First-principles data

1. SrLaPt (P4/mmm): r2SCAN mean Sr Bader volume 28.9 Å³, mean La Bader volume 36.6 Å³, mean Pt Bader volume 41.5 Å³
2. triclinic C8H11Cl3CuN4O3 (No. 2): r2SCAN+rVV10 mean Cu Bader volume 11.6 Å³, mean C Bader volume 8.5 Å³, mean O Bader volume 18.9 Å³, mean N Bader volume 12.9 Å³, mean H Bader volume 4.0 Å³, mean Cl Bader volume 29.9 Å³
3. monoclinic SrP5 (No. 11): r2SCAN mean Sr Bader volume 19.0 Å³, mean P Bader volume 23.4 Å³
4. Ba2PdBi5 (I4mm): r2SCAN+rVV10 mean Ba Bader volume 28.8 Å³, mean Pd Bader volume 27.9 Å³, mean Bi Bader volume 37.5 Å³
5. monoclinic NiRhBi6 (No. 12): r2SCAN+rVV10 mean Ni Bader volume 14.9 Å³, mean Rh Bader volume 20.6 Å³, mean Bi Bader volume 30.7 Å³
6. orthorhombic MgNpO4 (No. 65): r2SCAN+U mean Mg Bader volume 4.9 Å³, mean Np Bader volume 14.1 Å³, mean O Bader volume 13.8 Å³
7. monoclinic LiSr3IrO6 (No. 15): r2SCAN mean Li Bader volume 3.4 Å³, mean Sr Bader volume 16.1 Å³, mean Ir Bader volume 10.9 Å³, mean O Bader volume 14.4 Å³
8. monoclinic Mg2FeGe2 (No. 12): r2SCAN mean Mg Bader volume 6.6 Å³, mean Fe Bader volume 16.9 Å³, mean Ge Bader volume 28.7 Å³